When interstitial N in Ru2Al3 (I4/mmm) (under 1 bar of N2, if no compound forms) is calculated with RPBE on rescaled r²SCAN geometries (remark: not checked against measurements), the base-10 logarithm of the solid solubility of nitrogen at 100 °C in atoms per matrix atom is -17.3, the base-10 logarithm of the solid solubility of nitrogen at 400 °C in atoms per matrix atom is -11.8 and the base-10 logarithm of the solid solubility of nitrogen at 800 °C in atoms per matrix atom is -9.2.
We ran transition-state theory on HSE06-D3(BJ)//r²SCAN+rVV10 on the reaction Si2H6(g) → Si2H5* + H* (dissociative adsorption) at the two atoms of one dimer (bare Si and bare Si) on clean Si(001)-2×1 with a single Sn atom immediately beneath the site (lateral cell area of 2.36 nm²) (remark: r2SCAN+rVV10 missed its lab check on barriers) and found that its log10(rate/s⁻¹) per free site from the gas at 1 Torr, 600 °C is 4.3, its log10(rate/s⁻¹) per free site from the gas at 1 Torr, 800 °C is 3.9, its log10(rate/s⁻¹) per free site from the gas at 1 Torr, 1000 °C is 3.6, its log k (base 10, s⁻¹) referenced to the adsorbed state, T = 400 °C is 10.3, its log k (base 10, s⁻¹) referenced to the adsorbed state, T = 600 °C is 10.7 and its log k (base 10, s⁻¹) referenced to the adsorbed state, T = 800 °C is 11.0.
We ran scalar-relativistic r²SCAN on a free pair of neutral chromium and iodine atoms (lowest electronic state found, classical scattering, repulsive part of the potential, Cr projectile on a stationary I target, lab-frame energy) (remark: not checked against measurements) and found that its nuclear stopping cross-section ε_n at an incident energy of 141 eV is 273 eV Å², its nuclear stopping cross-section ε_n at an incident energy of 423 eV is 504 eV Å², its nuclear stopping cross-section ε_n at an incident energy of 1410 eV is 869 eV Å² and its nuclear stopping cross-section ε_n at an incident energy of 4229 eV is 1360 eV Å².
When an isolated pair of neutral Sc and Tc atoms (lowest electronic state found, relative to the separate atoms) is calculated with scalar-relativistic MP2 (remark: not checked against measurements), the interaction energy at a separation of 0.4 Å is 2947.0 eV, the interaction energy at a separation of 0.45 Å is 2115.5 eV, the interaction energy at a separation of 0.5 Å is 1556.7 eV, the interaction energy at a separation of 0.6 Å is 890.1 eV, the interaction energy at a separation of 0.7 Å is 522.7 eV and the interaction energy at a separation of 0.8 Å is 299.2 eV.
We ran rev-vdW-DF2 on an ordered monolayer of the sulfonic acid C18H38O3S (R-SO3H → RSO3* + H*, R = octadecyl, H* on a surface anion) on adsorbate-free monoclinic WO3(001) surface (1.84 molecules per square nanometre, with 1 in the computational cell) (remark: protons moved, so the layer isn't quite the equation's product) and found that its tail gauche bond count is 0 per cell, its mean molecule–substrate bond count is 1 per molecule and its adsorbate–substrate bond distance r(O–W) is 2.27 angstrom.
We ran RPBE//rev-vdW-DF2 on the reaction Ru(tmm)(CO)3(g) + 11 O3(g) → Ru(s) + 7 CO2(g) + 3 H2(g) + 11 O2(g) (tmm: trimethylenemethane) (remark: this method missed its lab check, putting depositions too far uphill) and found that its electronic contribution to the reaction energy is -38.92 eV, its ΔG_rxn (200 °C, each gas at 1 bar) is -44.85 eV, its ΔG_rxn (300 °C, each gas at 1 bar) is -46.02 eV and its ΔG_rxn (400 °C, each gas at 1 bar) is -47.18 eV.
We ran r²SCAN-D4//ωB97X-D3(BJ) on the gas-phase dissociative ionization e⁻ + Mg(iPr)Cl → Mg(iPr) + Cl⁺ + 2 e⁻ (remark: not checked against measurements) and found that its 0 K thermochemical limit for the reaction is 17.79 eV.
When an O atom (bonded to 1 In and 3 Zn; 2.93 Å from the defect) at interstitial H (charge -1; as a hydroxyl; nearest metals Zn at 2.3 Å, Zn at 2.4 Å, Zn at 2.4 Å, Zn at 2.5 Å and In at 2.8 Å) in amorphous In-Zn mixed oxide with a molar In-to-Zn ratio of 1:5 is calculated with HSE06 on r²SCAN geometries (remark: such values missed their lab check; a learned potential made the glass; it may ionize in a larger cell; metals trap two of the electrons, and in HSE06 such forms are almost never as stable as charge +1), the ¹⁷O quadrupolar coupling constant C_Q is -1.46 MHz.
When the gas-phase reaction RhCp(CO)(OH2) → RhCp(CO) + H2O is calculated with ωB97M-V//PBE0-D3(BJ) (remark: not checked against measurements; a ground state's spin is unsure), the bond dissociation enthalpy at 298 K is 71.2 kJ/mol, the ΔG (298 K, 1 bar) is 31 kJ/mol, the ΔG (500 K, 1 bar) is 3 kJ/mol and the ΔG (700 K, 1 bar) is -24 kJ/mol.
We ran r²SCAN on an O atom (bonded to 2 In and 1 Zn; 3.18 Å from the defect) at an O vacancy (charge 0; the missing O was bonded to 1 In and 2 Zn; nearest metals Zn at 1.4 Å, In at 1.7 Å, Zn at 1.8 Å, In at 3.2 Å and Zn at 3.5 Å) in a-InGaZnO4 (cooling rate 270 K/ps) (remark: such values missed their lab check; a learned potential made the glass; the structure isn't a minimum in HSE06) and found that its ¹⁷O quadrupolar coupling constant C_Q is 4.95 MHz and its quadrupole asymmetry parameter η is 0.50.
When the boundary of a (32-53) twin in WC (structure type WC) is calculated with r²SCAN (remark: not checked against measurements), the work of separation relative to the crystal's relaxed free surfaces is 4.90 J m-2 and the perfect-crystal cleavage energy for the planes of the boundary is 8.87 J m-2.
We ran LAK on r²SCAN geometries on a Ga atom (neighbours O at 1.82, 1.87, 1.90 and 1.93 Å; nearest metal Zn at 3.20 Å; 2.46 Å from the defect) at interstitial H (charge 0; as H on metal; nearest metals Zn at 1.8 Å, Ga at 2.5 Å, Ga at 2.9 Å, Ga at 3.0 Å and Ga at 3.1 Å) in amorphous In-Ga-Zn oxide (In:Ga:Zn = 1:2:1) (remark: a learned potential made the glass; this form is never the stable one in HSE06) and found that its site-projected s spin magnetisation (PAW sphere) is -0.003 electrons, its atomic p spin population (PAW sphere) is -0.005 electrons and its d-orbital spin population in the atom's PAW sphere is 0.000 electrons.